DFT results

r²SCAN gives dissolved Sb in divanadium nitride (P-31m) (chemical-potential range limited by precipitation of the pure elements or by vacancies forming spontaneously, without other compounds as competing phases) (remark: this method missed its lab check; this route is in doubt) an equilibrium activation energy of diffusion by V vacancies, from its most stable site (V-rich) of 4.74 eV and an equilibrium activation energy of diffusion by V vacancies, from its most stable site (N-rich) of 3.10 eV.